Within r2SCAN, CuBe2GaSe4 [I-42m] is found to have a Cu RMS displacement per axis at 298 K of 0.110 Å, a Be RMS displacement per axis at 298 K of 0.100 Å, a Ga RMS displacement per axis at 298 K of 0.088 Å and a Se RMS displacement per axis at 298 K of 0.083 Å.

Within r2SCAN, Ca₁₀O₂₆P₆ [P-3, no. 147] (300 K) is found to have a κL along a in a single 100 nm grain of 1.5 W/(m·K), a b-axis lattice thermal conductivity of a single 100 nm grain of 1.5 W/(m·K) and a lattice thermal conductivity along the c axis within a single 100 nm grain of 1.7 W/(m·K).

Within r2SCAN, B₂O₆RbSb [Cc, no. 9] (remark: signs depend on the cell's orientation) is found to have an electro-optic coefficient r11 of 0.58 pm/V, an electro-optic coefficient r23 of 0.53 pm/V, an electro-optic coefficient r13 of -0.46 pm/V, an electro-optic coefficient r31 of -0.44 pm/V, an electro-optic coefficient r42 of 0.36 pm/V and an electro-optic coefficient r51 of -0.35 pm/V.

Mobile holes (h⁺) in B₄BiH₃O₉ [P-1, no. 2] was studied in HSE06+SOC, where its thermopower at room temperature for a doping level of 1e+18 cm⁻³ equals 679 μV K⁻¹, its thermopower at room temperature for a doping level of 1e+19 cm⁻³ equals 481 μV K⁻¹, its thermopower at room temperature for a doping level of 1e+20 cm⁻³ equals 282 μV K⁻¹ and its thermopower at room temperature for a doping level of 1e+21 cm⁻³ equals 88 μV K⁻¹.

Within r2SCAN+SOC, mobile holes (h⁺) in Ag₂Al₂Se₃Te [C2, no. 5] is found to have a thermopower at 600 K for a doping level of 1e+18 cm⁻³ of 680 μV K⁻¹, a thermopower at 600 K for a doping level of 1e+19 cm⁻³ of 483 μV K⁻¹, a thermopower at 600 K for a doping level of 1e+20 cm⁻³ of 296 μV K⁻¹ and a thermopower at 600 K for a doping level of 1e+21 cm⁻³ of 140 μV K⁻¹.

Within r2SCAN, lanthanum aluminate [Imma, no. 74] (600 K) is found to have a cubic anharmonic force as a percentage of the harmonic force at classical thermal displacements of 16, a percent 4-phonon contribution to τ⁻¹ of heat-carrying phonons of 16 and a wave-like tunneling share of κL in percent of 18.

anti-Ruddlesden-Popper Ba₄OSb₂ [I4/mmm, no. 139] was studied in r2SCAN+SOC (remark: The undoped crystal's own electrons and holes change the coefficient by 10 μV/K or more up to 10¹⁸ per cm³ at 900 K, and the second set's often at heavier doping and lower temperature too. Those values hang on the gap, and on giving electrons and holes the same relaxation time. r2SCAN usually makes a gap too narrow. HSE06 gives these bands a gap of 0.95 eV), where its ni(600 K) equals 1.3e+16 per cm³ and its ni(900 K) equals 3.4e+17 per cm³.

Within r2SCAN+rVV10, BaPdSe₂ [Cmcm, no. 63] (300 K) is found to have a κL along a in a single 100 nm grain of 1.1 W/(m·K), a b-axis lattice thermal conductivity of a single 100 nm grain of 1.1 W/(m·K) and a lattice thermal conductivity along the c axis within a single 100 nm grain of 1.5 W/(m·K).

KPZn [P6₃/mmc, no. 194] (600 K) was studied in r2SCAN, where its frequency ω at which the normalized cumulative κL of 100 nm grains reaches 50% equals 84 cm^-1 and its frequency ω at which the normalized cumulative κL of 100 nm grains reaches 90% equals 162 cm^-1.

Within HSE06+SOC, holes in Sr3CaSe4 [P4/mmm] is found to have a thermopower at 600 K for a doping level of 1e+18 cm⁻³ of 585 μV K⁻¹, a thermopower at 600 K for a doping level of 1e+19 cm⁻³ of 388 μV K⁻¹, a thermopower at 600 K for a doping level of 1e+20 cm⁻³ of 199 μV K⁻¹ and a thermopower at 600 K for a doping level of 1e+21 cm⁻³ of 68 μV K⁻¹.

Within r2SCAN+SOC, electron carriers in TlSe-type thallium indium ditelluride (remark: The undoped crystal's own electrons and holes change the coefficient by 10 μV/K or more up to 10¹⁹ per cm³ at 900 K, and the second set's often at heavier doping and lower temperature too. Those values hang on the gap, and on giving electrons and holes the same relaxation time. r2SCAN usually makes a gap too narrow. HSE06 gives these bands a gap of 0.84 eV) is found to have a peak relaxation-time-normalized power factor at room temperature with S at least 100 μV K⁻¹ in absolute value of 11 ×10¹⁰ W/(m K² s).

barium peroxide [P2₁/c, no. 14] was studied in r2SCAN (remark: has imaginary modes), where its most imaginary phonon frequency equals -38 cm^-1 and its largest phonon frequency in the Brillouin zone equals 889 cm^-1.

Within r2SCAN, the Sr 3d level in PdPtSi₂Sr [I-4m2, no. 119] (reference: strontium, in space group 225) is found to have a binding energy with respect to EF of 132.40 eV, a shift in binding energy of -1.80 eV, an initial-state contribution to the core-level shift of -2.09 eV and a final-state part of the XPS binding energy shift of 0.29 eV.

CuO₆Y₃ [P-1, no. 2] was studied in r2SCAN+SOC (remark: The undoped crystal's own electrons and holes change the coefficient by 10 μV/K or more up to 10¹⁸ per cm³ at 900 K, and the second set's often at heavier doping and lower temperature too. Those values hang on the gap, and on giving electrons and holes the same relaxation time. r2SCAN usually makes a gap too narrow. HSE06 gives these bands a gap of 2.26 eV), where its largest principal value of the undoped σ/τ tensor at 600 K equals 0.00068 ×10¹⁸ per Ω m s, its largest principal value of the undoped σ/τ tensor at 900 K equals 0.037 ×10¹⁸ per Ω m s, its second-largest eigenvalue of the σ/τ tensor at zero doping and 600 K equals 9.8e-05 ×10¹⁸ per Ω m s, its second-largest eigenvalue of the σ/τ tensor at zero doping and 900 K equals 0.0064 ×10¹⁸ per Ω m s, its smallest eigenvalue of the σ/τ tensor at zero doping and 600 K equals 4.8e-05 ×10¹⁸ per Ω m s and its smallest eigenvalue of the σ/τ tensor at zero doping and 900 K equals 0.0032 ×10¹⁸ per Ω m s.

aluminum monoselenide [P-6m2, no. 187] (600 K) was studied in r2SCAN+rVV10, where its median mean free path of heat-carrying phonons equals 47 nm, its median group speed of heat-conducting phonon modes equals 2.4 km s⁻¹ and its median lifetime of the phonons responsible for heat conduction equals 17 ps.

Ge2TeSe [R3m] was studied in r2SCAN+rVV10, where its largest phonon frequency in the Brillouin zone equals 219 cm^-1, its average phonon wavenumber equals 119 cm^-1, its equivalent Debye temperature for the first phonon frequency moment equals 228 K, its largest gap in the phonon spectrum equals 20 cm^-1, its phonon zero-point energy EZP equals 22.2 meV atom⁻¹ and its cV(298 K) equals 0.274 J g⁻¹ K⁻¹.

Within r2SCAN, HgZnS2 [Cm] (at 300 K) is found to have a lattice thermal conductivity along the a axis of 1.2 W/(m·K), a LTC along the b-axis of 1.9 W/(m·K) and a κL along c of 0.98 W/(m·K).

B₂Ba₂MnO₆ [R-3m, no. 166] was studied in r2SCAN+U (remark: without LO-TO splitting), where its ω_max(Γ) equals 1216 cm^-1.

Within r2SCAN+rVV10, AsCuIn₂Te₂ [I-4m2, no. 119] is found to have an energy above the ground-state hull of 2 meV atom⁻¹, a cohesive energy Ec of 3.25 eV atom⁻¹, a density of 5.90 g/cm^3 and a formation energy with SOC of -0.335 eV atom⁻¹.

Within r2SCAN+SOC, half-Heusler BiPdSc (remark: The undoped crystal's own electrons and holes change the coefficient by 10 μV/K or more up to 10¹⁹ per cm³ at 300 K, up to 10²⁰ at 600 K and up to 10²⁰ at 900 K, and the second set's often at heavier doping and lower temperature too. Those values hang on the gap, and on giving electrons and holes the same relaxation time. HSE06 gives these bands a gap of 0.24 eV) is found to have an intrinsic S at room temperature of 77 μV K⁻¹, an intrinsic S at 600 K of 23 μV K⁻¹ and an intrinsic S at 900 K of 7 μV K⁻¹.

Within r2SCAN, NASICON-type magnesium titanium phosphate is found to have a cV(298 K) of 0.710 J g⁻¹ K⁻¹.

Within r2SCAN, Cu2BS3 [Cc] is found to have an rms displacement of S along the a axis at 298 K of 0.079 Å, a root mean square displacement (RMSD) of S along the crystallographic b axis at 298 K of 0.078 Å and an rms vibrational amplitude of sulfur in the c direction at 298 K of 0.080 Å.

Within HSE06+SOC, mobile holes (h⁺) in barium magnesium orthosilicate [P6₃, no. 173] (remark: The holes are so heavy that they may hop rather than move in bands, which the calculation assumes) is found to have a thermopower at 600 K for a doping level of 1e+18 cm⁻³ of 838 μV K⁻¹, a thermopower at 600 K for a doping level of 1e+19 cm⁻³ of 640 μV K⁻¹, a thermopower at 600 K for a doping level of 1e+20 cm⁻³ of 442 μV K⁻¹ and a thermopower at 600 K for a doping level of 1e+21 cm⁻³ of 245 μV K⁻¹.

Within r2SCAN+rVV10, Hg₂MgS₃ [Imm2, no. 44] is found to have a first moment of the normalized magnesium partial phonon density of states of 258 cm^-1, a first moment of the normalized mercury partial phonon density of states of 55 cm^-1 and a first moment of the normalized sulfur partial phonon density of states of 241 cm^-1.